crystal & symmetry & functional & remark & highest-frequency Γ mode without LO–TO splitting [cm-1] \\
\hline
ZrMoN2 & P-3m1 & PET-OMat-S (machine-learned potential) & without LO-TO splitting & 529 \\